{"formula": "lead(II) oxide (PbO)", "sg": "Pnma, #62", "case": "p-type carriers", "xc": "HSE06 + SOC", "Seebeck coefficient at 300 K and a carrier concentration of 1e+18 cm⁻³ [μV K⁻¹]": 570, "Seebeck coefficient at 300 K and a carrier concentration of 1e+19 cm⁻³ [μV K⁻¹]": 373, "Seebeck coefficient at 300 K and a carrier concentration of 1e+20 cm⁻³ [μV K⁻¹]": 185, "Seebeck coefficient at 300 K and a carrier concentration of 1e+21 cm⁻³ [μV K⁻¹]": 78}